## α-cristobalite SiO2(101) surface with a coverage of 4.9 F/nm², etch step (*O)3SiF + HCl(g) → (*O)2SiClF + *OH (HCl breaking the Si-O back bond), 1.63 nm² cell
HSE06-D3(BJ)//r2SCAN+rVV10 with a ωB97M-V cluster correction results
remark: not checked against measurements
E_ads of the reactant (negative if bound): -0.20 eV
ΔE (separated reactants → product): 0.80 eV